Computed values

## rock-salt MgO with 2 Be for Mg in 16 formula units, one quasi-random cell, (001) film clamped to the lattice of TiN, space group P1, pseudocubic axes a ≤ b
GGA-PBEsol results
remark: not checked against measurements; includes local shifts around the defects
polar displacement parallel to a averaged over magnesium sites: 0.028 angstrom
mean Mg polar displacement ⟨ub⟩: 0.013 angstrom
mean polar displacement Δ_Mg along c: 0.026 angstrom
formal-charge ionic polarization: 19.3 μC cm⁻²

## NaCl-type MgO with 1 Be substituted for Mg per 16 formula units, (001) film clamped to the lattice of TiN, space group Cm, pseudocubic axes a ≤ b
r2SCAN+rVV10 results
remark: not checked against measurements; includes local shifts around the defects
polar displacement parallel to a averaged over magnesium sites: 0.020 angstrom
mean Mg polar displacement ⟨ub⟩: 0.020 angstrom
mean polar displacement Δ_Mg along c: 0.015 angstrom
formal-charge ionic polarization: 12.0 μC cm⁻²

## rock-salt MgO with 2 Be for Mg in 16 formula units, one quasi-random cell, (001) film at +2% biaxial strain, space group P1, pseudocubic axes a ≤ b
GGA-PBEsol results
remark: not checked against measurements; includes local shifts around the defects
polar displacement parallel to a averaged over magnesium sites: 0.034 angstrom
mean Mg polar displacement ⟨ub⟩: 0.020 angstrom
mean polar displacement Δ_Mg along c: 0.022 angstrom
formal-charge ionic polarization: 20.0 μC cm⁻²

## NaCl-type MgO with 4 Be substituted for Mg per 16 formula units, (001) layer, ε_biaxial = +1%, one quasi-random configuration, SG P1, pseudocubic setting with a ≤ b
GGA-PBEsol results
remark: not checked against measurements; includes local shifts around the defects
polar displacement parallel to a averaged over magnesium sites: 0.052 angstrom
mean Mg polar displacement ⟨ub⟩: 0.056 angstrom
mean polar displacement Δ_Mg along c: 0.069 angstrom
formal-charge ionic polarization: 51.4 μC cm⁻²

## (110)-oriented rock-salt MgO/BeO superlattice, alternating 2 and 2 cation layers, zero stress, space group P1, pseudocubic axes with a ≤ b
GGA-PBEsol results
remark: not checked against measurements; the rock-salt cell is probably only metastable
polar displacement parallel to a averaged over magnesium sites: 0.004 angstrom
mean Mg polar displacement ⟨ub⟩: 0.003 angstrom
mean polar displacement Δ_Mg along c: 0.120 angstrom
formal-charge ionic polarization: 89.5 μC cm⁻²

## (001)-oriented rock-salt MgO/BeO superlattice, 4 and 2 cation planes in turn, stress-free, space group Pmn21, pseudocubic axes a ≤ b
GGA-PBEsol results
remark: not checked against measurements; the rock-salt cell is probably only metastable
polar displacement parallel to a averaged over magnesium sites: 0.122 angstrom
mean Mg polar displacement ⟨ub⟩: 0.122 angstrom
mean polar displacement Δ_Mg along c: 0.000 angstrom
formal-charge ionic polarization: 54.2 μC cm⁻²

## NaCl-type MgO with 3 Be substituted for Mg per 16 formula units, one SQS realization, zero-stress geometry, s.g. P1, a ≤ b ≤ c in pseudocubic notation
LDA results
remark: not checked against measurements; includes local shifts around the defects
polar displacement parallel to a averaged over magnesium sites: 0.018 angstrom
mean Mg polar displacement ⟨ub⟩: 0.014 angstrom
mean polar displacement Δ_Mg along c: 0.042 angstrom
formal-charge ionic polarization: 22.1 μC cm⁻²

## rock-salt MgO with 4 Ba for Mg in 16 formula units, one quasi-random cell, stress-free, space group P1, pseudocubic axes a ≤ b ≤ c
GGA-PBEsol results
remark: not checked against measurements; the rock-salt cell is probably only metastable; the rock-salt cell is partly reconstructed; includes local shifts around the defects
polar displacement parallel to a averaged over magnesium sites: 0.015 angstrom
mean Mg polar displacement ⟨ub⟩: 0.173 angstrom
mean polar displacement Δ_Mg along c: 0.132 angstrom
formal-charge ionic polarization: 25.6 μC cm⁻²

## (111)-oriented rock-salt MgO/BeO superlattice, 4 and 2 cation planes in turn, stress-free, space group Cm, pseudocubic axes a ≤ b ≤ c
LDA results
remark: not checked against measurements; the rock-salt cell is partly reconstructed; functionals give different space groups
polar displacement parallel to a averaged over magnesium sites: 0.038 angstrom
mean Mg polar displacement ⟨ub⟩: 0.127 angstrom
mean polar displacement Δ_Mg along c: 0.003 angstrom
formal-charge ionic polarization: 44.1 μC cm⁻²

## rock-salt MgO with 1 Be for Mg in 16 formula units, (111) film at 0% biaxial strain, space group R3m, pseudocubic axes a ≤ b ≤ c
r2SCAN+rVV10 results
remark: not checked against measurements; includes local shifts around the defects
polar displacement parallel to a averaged over magnesium sites: 0.017 angstrom
mean Mg polar displacement ⟨ub⟩: 0.017 angstrom
mean polar displacement Δ_Mg along c: 0.017 angstrom
formal-charge ionic polarization: 11.3 μC cm⁻²

## NaCl-type MgO with 4 Be substituted for Mg per 16 formula units, one quasi-random cell, (111) film clamped to the lattice of VN, space group P1, pseudocubic axes a ≤ b ≤ c
LDA results
remark: not checked against measurements; for one orientation of the dopants; includes local shifts around the defects
polar displacement parallel to a averaged over magnesium sites: 0.028 angstrom
mean Mg polar displacement ⟨ub⟩: 0.038 angstrom
mean polar displacement Δ_Mg along c: 0.016 angstrom
formal-charge ionic polarization: 35.3 μC cm⁻²

## NaCl-type MgO with 8 Ca substituted for Mg per 16 formula units, one SQS realization, zero-stress geometry, s.g. P1, a ≤ b ≤ c in pseudocubic notation
LDA results
remark: not checked against measurements; includes local shifts around the defects
polar displacement parallel to a averaged over magnesium sites: 0.005 angstrom
mean Mg polar displacement ⟨ub⟩: 0.001 angstrom
mean polar displacement Δ_Mg along c: 0.001 angstrom
formal-charge ionic polarization: 0.4 μC cm⁻²

## rock-salt MgO with 1 Be for Mg in 16 formula units, (111) film clamped to the lattice of VN, space group Cm, pseudocubic axes a ≤ b ≤ c
GGA-PBEsol results
remark: not checked against measurements; includes local shifts around the defects
polar displacement parallel to a averaged over magnesium sites: 0.013 angstrom
mean Mg polar displacement ⟨ub⟩: 0.013 angstrom
mean polar displacement Δ_Mg along c: 0.014 angstrom
formal-charge ionic polarization: 9.6 μC cm⁻²

## rock-salt MgO with 2 Be for Mg in 16 formula units, one quasi-random cell, (111) film clamped to the lattice of NbN, space group P1, pseudocubic axes a ≤ b ≤ c
GGA-PBEsol results
remark: not checked against measurements; includes local shifts around the defects
polar displacement parallel to a averaged over magnesium sites: 0.028 angstrom
mean Mg polar displacement ⟨ub⟩: 0.033 angstrom
mean polar displacement Δ_Mg along c: 0.029 angstrom
formal-charge ionic polarization: 22.0 μC cm⁻²

## NaCl-type MgO with 5 Be substituted for Mg per 16 formula units, zero-stress geometry in P1, lowest-energy atomic arrangement found, axes chosen so that apc ≤ bpc ≤ cpc
LDA results
remark: not checked against measurements; the rock-salt cell is probably only metastable; includes local shifts around the defects
polar displacement parallel to a averaged over magnesium sites: 0.041 angstrom
mean Mg polar displacement ⟨ub⟩: 0.047 angstrom
mean polar displacement Δ_Mg along c: 0.081 angstrom
formal-charge ionic polarization: 66.5 μC cm⁻²